r2SCAN with spin–orbit coupling gives Cd₄MgTe₅ (I4̄m2) a r2SCAN gap with SOC of 1.26 eV. r2SCAN with spin–orbit coupling predicts that PaRbO₃ (Pm3̄m) has a r2SCAN gap with SOC of 2.70 eV.